According to rVV10, trigonal VHf3S4Te4 (space group No. 156) ([11-20]–[0001] shear strain: +3.6%) has a density of electronic states g(E) within roughly 0.4 eV on either side of the Fermi level of 0.417 states/eV per atom, a spin polarization around the Fermi energy of 35.43 %, a largest atomic spin magnetic moment of 1.384 μB, a strain-induced change in total energy of 0.723 meV per atom and a shear stress component of 0.230 GPa.
At the r²SCAN level, tetragonal Rb2GeClBr5 (space group No. 107) (+2.4% equibiaxial strain in (001), other strain components zero) shows a strain-induced change in total energy of 2.810 meV per atom and a ⟨σ_∥⟩ (tension positive) of 0.612 GPa.
According to r2SCAN+SOC, rhombohedral B2AsBi (space group No. 160) (remark: doubtful: the gap is so narrow that the bands may be crossed or inverted) has a computed bandgap of 0.0 eV.
At the PET-OMat-S (machine-learned potential) level, tetragonal Sr-Cu-Sn compound SrCu4Sn2 (space group No. 140) shows a bulk modulus B_0 of 76 GPa.
At the r²SCAN level, hexagonal CsPbCO3H (space group No. 187) (at 1.5 gigapascals) shows a hole effective mass (harmonic mean over directions) of 0.181 mₑ.
At the r²SCAN level, an atomically thin sheet of cadmium(II) bromide (CdBr2) shows an ionization potential of 7.6 eV.
At the HSE06 level, orthorhombic Cs2SnF2Br2Cl2 (space group No. 69) shows a computed E_g^dir of 4.214 eV.
At the HSE06+D3 level, rhombohedral CH6BF4N3 (space group No. 160) (at 6 gigapascals) shows a ΔV/V of -17.91 %.
According to AM05, orthorhombic Sc-Pt compound Sc3Pt (space group No. 63) (remark: doubtful: it includes the strain energy of another functional's geometry) has an enthalpy of formation of -0.6 eV atom⁻¹.
According to r2SCAN+D3(BJ), orthorhombic C5H3At2N (space group No. 42) (cell parameters taken from C5H3I2N) has a bulk modulus B_0 of 15 GPa.
At the r²SCAN level, Sr2Au6In (space group Fm-3m) shows a length of lattice vector a of 9.515 Å, a theoretical density of 11.35 g/cm^3, an average nearest-neighbour interatomic distance of 2.866 Å, a minimum first-shell distance around Au of 2.718 Å and a d_max from Au to its first coordination shell of 2.884 Å.
According to r²SCAN, orthorhombic Ta-V compound Ta7V (space group No. 47) has a d_max from V to its first coordination shell of 2.841 Å.